{"formula": "intermetallic CrPt9Sn2", "sg": "P4/mmm, tetragonal", "xc": "r2SCAN", "Drude plasma frequency [eV]": 2.80, "√⟨v_F²⟩ [×10⁵ m/s]": 2.24, "product of resistivity and mean free path [×10⁻¹⁶ Ω m²]": 16.4, "minimum plasma frequency [eV]": 2.41, "ω_p,max [eV]": 2.97, "ρλ along the most favorable axis [×10⁻¹⁶ Ω m²]": 14.6}
{"formula": "lithium strontium copper arsenide (LiSr2CuAs2)", "sg": "P-6m2, hexagonal", "xc": "r2SCAN", "n-type DOS effective mass [m₀]": 0.94, "CB effective density of states at 300 K [per cm³]": 2.3e+19, "splitting between the lowest and second-lowest conduction bands [eV]": 0.07, "hole eff. mass [m₀]": 0.30, "density-of-states mass m_d* for holes [m₀]": 0.57, "valence band effective density of states N_v at 300 K [per cm³]": 1.1e+19}